r2SCAN meta-GGA run on CIn2NZr4 (No. 164) finished: interband ε2 at 0.5 eV = 27, interband ε2 at 0.75 eV = 29, interband ε2 at 1 eV = 33, interband ε2 at 1.25 eV = 27, interband ε2 at 1.5 eV = 22, interband ε2 at 2 eV = 20
r2SCAN meta-GGA run on KCe(NH2)4 (C2/c) finished: depth of the opposite-spin VBM below the overall VBM = 2.58 eV, energy separation between the spin-up and spin-down conduction band minima = 0.02 eV